{"compound": "cesium lithium mercury sulfide CsLi₃Hg₂S₄", "space_group": "I-4m2, #119", "method": "DFT (r2SCAN)", "energy of formation [eV per atom]": -1.00}
{"compound": "vanadium boride V₂B₃", "space_group": "Cmcm, #63", "expt.": "formation enthalpy = -345.18 kJ/mol, or -0.71551 eV/atom (298 K)", "method": "DFT (r2SCAN)", "energy of formation [eV per atom]": -0.85}
{"compound": "rubidium iridium chloride RbIrCl₆", "space_group": "R-3m, #166", "method": "r2SCAN+rVV10", "energy of formation [eV per atom]": -1.05}
{"compound": "Fe3Be2Ge", "space_group": "P-3m1", "method": "DFT (r2SCAN)", "energy of formation [eV per atom]": 0.05}
{"compound": "lithium magnesium platinum antimonide LiMgPtSb", "space_group": "F-43m, #216", "method": "DFT (r2SCAN)", "energy of formation [eV per atom]": -0.47}
{"compound": "sodium indium vanadium chloride NaInV₂Cl₆", "space_group": "P312, #149", "method": "DFT (r2SCAN)", "energy of formation [eV per atom]": -1.59}
{"compound": "Ti-Ir compound TiIr₂", "space_group": "Pnma, #62", "method": "DFT (PBE)", "energy of formation [eV per atom]": -0.72}
{"compound": "GeNpSi", "space_group": "Cc, #9", "method": "DFT (r2SCAN)", "energy of formation [eV per atom]": -0.47}
{"compound": "lutetium selenide Lu₂Se₃", "space_group": "P2₁/m, #11", "method": "DFT (PBEsol)", "energy of formation [eV per atom]": -1.77}
{"compound": "cesium potassium gold chloride CsKAu₂Cl₆", "space_group": "Cm, #8", "method": "HSEsol", "energy of formation [eV per atom]": -1.11}
{"compound": "calcium lutetium telluride CaLu₂Te₄", "space_group": "P2/c, #13", "method": "r2SCAN+rVV10", "energy of formation [eV per atom]": -1.61}
{"compound": "potassium strontium iridium germanide KSrIr₄Ge₄", "space_group": "P4/mmm, #123", "system": "NM calculation", "method": "DFT (r2SCAN)", "energy of formation [eV per atom]": -0.55}
{"compound": "copper zinc indium selenide CuZn₂InSe₄", "space_group": "I-42m, #121", "method": "DFT (r2SCAN)", "energy of formation [eV per atom]": -0.70}
{"compound": "AlTaO4", "space_group": "Cmmm", "method": "DFT (r2SCAN)", "energy of formation [eV per atom]": -3.15}
{"compound": "Hf-Ti-Ir compound Hf₃Ti₂Ir₃", "space_group": "P6₃/mcm, #193", "method": "DFT (r2SCAN)", "energy of formation [eV per atom]": -0.90}
{"compound": "Ba-Ca compound BaCa₆", "space_group": "I4/mmm, #139", "method": "DFT (r2SCAN)", "energy of formation [eV per atom]": 0.03}
{"compound": "barium gallium hydride BaGaH₅", "space_group": "Pmn2₁, #31", "method": "DFT (r2SCAN)", "energy of formation [eV per atom]": -0.34}
{"compound": "Na2CoO3", "space_group": "Cmc21", "method": "DFT (r2SCAN)", "energy of formation [eV per atom]": -1.45}
{"compound": "Li-Sm-Sn compound Li₄Sm₃Sn₄", "space_group": "Immm, #71", "method": "DFT (r2SCAN)", "energy of formation [eV per atom]": -0.73}
{"compound": "NbOCl3", "space_group": "P42nm", "expt.": "NbOCl3 (P42/mnm): formation enthalpy = -210.5 kcal/mol (298 K)", "method": "r2SCAN+D4", "energy of formation [eV per atom]": -1.98}
{"compound": "β-AlLi", "space_group": "Fd-3m, #227", "expt.": "formation enthalpy = -0.282 eV/atom (298 K)", "method": "DFT (r2SCAN)", "energy of formation [eV per atom]": -0.19}
{"compound": "Li3Pd", "space_group": "Pm-3n", "method": "DFT (r2SCAN)", "energy of formation [eV per atom]": -0.24}
{"compound": "potassium hafnium iridium oxide K₂HfIrO₆", "space_group": "Fm-3m, #225", "method": "DFT (r2SCAN)", "energy of formation [eV per atom]": -2.08}
{"compound": "strontium calcium molybdenum oxide SrCa₂MoO₆", "space_group": "R3, #146", "system": "NM calculation", "method": "DFT (r2SCAN)", "energy of formation [eV per atom]": -2.91}